PBEsol predicts that SrMoS4 (strontium molybdenum sulfide) in I4_1/amd, no. 141 (+3% biaxial strain in the (001) plane) has a mean electron effective mass of 0.56 electron masses.

LAK predicts that SnZnSSe in P3m1, no. 156 (+3% biaxial strain in the (0001) plane, other dimensions held) has a mean electron effective mass of 0.18 electron masses.

mBJ gives ZrSnSi2O8 in I-4, no. 82 (+1.5% biaxial strain in the (001) plane) a mean electron effective mass of 0.62 electron masses.

PBEsol predicts that Ag3TeSe3Br in R3m, no. 160 has a mean electron effective mass of 0.15 electron masses.

LDA predicts that a sheet of cadmium iodide has a mean electron effective mass of 0.42 electron masses.

r2SCAN predicts that TiZrO4 (titanium zirconium oxide) in C2/m, no. 12 (-1.5% uniaxial strain along [001]) (remark: doubtful) has a mean electron effective mass of 3.70 electron masses.

HISS predicts that yttrium(III) selenide in P-3m1, no. 164 (+1.5% shear strain between [1-100] and [0001]) (remark: doubtful) has a mean electron effective mass of 0.37 electron masses.

mBJ gives La2Y3LuO9 (lanthanum yttrium lutetium oxide) in P3m1, no. 156 (remark: doubtful) a mean electron effective mass of 7.25 electron masses.